Computed values

rhombohedral In₂Ga₃P₄Sb (R3m), under biaxial strain of +1.6% in the (0001) plane; SOGGA; volume: 24 Å³ per atom
monoclinic ScAg₃As₂O₈ (C2/m); vdW-DF-C09 (remark: doubtful); hole mass (harmonic mean over directions): 3.506 m_e
LiAuH2 (R-3m); MACE-MPA-0 (machine-learned potential); formation energy: -0.3 eV per atom
monoclinic Na₂AuCoO₄ (Cm), under biaxial strain of +1.5% in the (100) plane; OFR2; largest spin moment on one atom: 1.564 μB
rhombohedral SmTlSe₂ (R-3m); SevenNet-l3i5 (machine-learned potential); formation energy: -1.4 eV per atom
Ta2MoN3 (P-62c); LDA; density of states within about 0.4 eV of the Fermi level: 0.393 states/eV per atom
L12 PtAu₃ (Pm-3m); LDA; lowest optical phonon at the zone centre (negative if imaginary): 98.36 cm⁻¹
MgCuF4 (P21/c); PBEsol (remark: without LO-TO splitting); highest zone-center phonon frequency: 527 cm⁻¹
rhombohedral Ga₅P₄Sb (R3m); PET-OMat-S (machine-learned potential); lowest optical phonon at the zone centre (negative if imaginary): 42.24 cm⁻¹; mean lattice thermal conductivity at 300 K: 14.38 W/(m K); lattice thermal conductivity across the c axis at 300 K: 17.86 W/(m K); lattice thermal conductivity along the c axis at 300 K: 7.419 W/(m K); mean lattice thermal conductivity at 300 K with a single isotope of each element: 14.79 W/(m K)
rhombohedral MgHg₄S₄Se (R3m); HSE06; calculated band gap: 0.8 eV
rhombohedral Sn₃SeS₅ (R3); optB88-vdW; hole mass (harmonic mean over directions): 0.598 m_e; shear modulus (Hill average): 20.76 GPa; Young's modulus (Hill average): 52.13 GPa; elastic constant C11: 111.0 GPa; elastic constant C12: 30.56 GPa
rhombohedral BaIr (R-3m); r2SCAN; lattice constant a: 4.393 Å; mean distance to the nearest neighbour: 2.920 Å; shortest distance from Ir to its first shell of neighbours: 2.536 Å; longest distance from Ir to its first shell of neighbours: 2.536 Å